| Compound | Symmetry | Theory | Remark | Result |
|---|---|---|---|---|
| ordered Ca2Si0.5Ge0.5 | R-3m | r2SCAN | doubtful | direction-averaged hole mass mh (harmonic mean) 0.671 mₑ |
| Al5 As2 Ga2 Sb5 | R3m | PBEsol | doubtful: the gap is so narrow that the bands may be inverted | direction-averaged hole mass mh (harmonic mean) 0.122 mₑ |
| GaBP2 | R3m | OFR2 | - | direction-averaged hole mass mh (harmonic mean) 0.266 mₑ |
| Al1 Cu2 In1 S1 Se1 Te2 | P1 | PBEsol | - | direction-averaged hole mass mh (harmonic mean) 0.179 mₑ; modulus of rigidity (Hill average) 24.35 GPa; Young's modulus (Voigt–Reuss–Hill average) 64.61 GPa; highest zone-center phonon frequency of the computed cell 374.0 cm⁻¹; ΔE_mix vs. C2 Cu2Al2SeSTe2 and C2 Cu2In2SeSTe2 3.306 meV atom⁻¹; Poisson's ratio (Voigt–Reuss–Hill average) 0.327 |
| Br6 Cd1 Ge2 | C2/m | r2SCAN+rVV10+SOC | - | direction-averaged hole mass mh (harmonic mean) 1.468 mₑ |
| Ag1 Au1 Na6 O2 | P-6m2 | LAK | doubtful | direction-averaged hole mass mh (harmonic mean) 2.191 mₑ |
| Bi1 Ge1 In1 S1 | P3m1 | r2SCAN+D3(BJ) | - | direction-averaged hole mass mh (harmonic mean) 0.301 mₑ |
| ScAuO2 | R-3m | vdW-DF2 | - | direction-averaged hole mass mh (harmonic mean) 0.539 mₑ; modulus of rigidity (Hill average) 44.04 GPa; Young's modulus (Voigt–Reuss–Hill average) 118.2 GPa; C11 193.9 GPa; C12 62.91 GPa |